DFT results

According to r²SCAN molecular dynamics, the recoil ejection of SiH from the surface of Si(100)-(2×1), with one NH2 and one H on each dimer, and every NH2 on the same side of the row (SiH with 3 Si-Si bonds to the surface given 9.659 eV of translational energy straight out along the normal, its Si starting 2.28 Å under the highest atom, single run in a 1.18 nm² cell at 0 K) has a kinetic energy of the SiH along the normal (at 80.19 fs) of 0.87 eV, a kinetic energy of the SiH along the normal (at 102.65 fs) of 0.61 eV and a kinetic energy of the SiH along the normal (at 131.22 fs) of 0.38 eV.

At the r²SCAN molecular dynamics level, the recoil ejection of SiH from the surface of Si₀.₅Ge₀.₅(100)-2×1 passivated with one hydrogen atom per dimer atom (kick 25° from the outward normal at a random open azimuth to the group SiH as a whole, which has 3 Si-Ge bonds to the surface and whose Si lies 1.47 Å below the highest atom, 1.22 nm² cell at 0 K, one trajectory after a recoil of 8.095 eV) shows a kinetic energy of the SiH along the normal (at 138.88 fs) of 0.23 eV and a kinetic energy of the SiH along the normal (at 178.57 fs) of 0.19 eV.